Calculated properties

Formula	Space group	Functional	Result
Pb2Sr2BrCl7	Pm, no. 6	HSE06 hybrid DFT	computed E_gap 4.60 eV
LaPtSi3	I4mm	r2SCAN meta-GGA	formation energy -0.88 eV atom⁻¹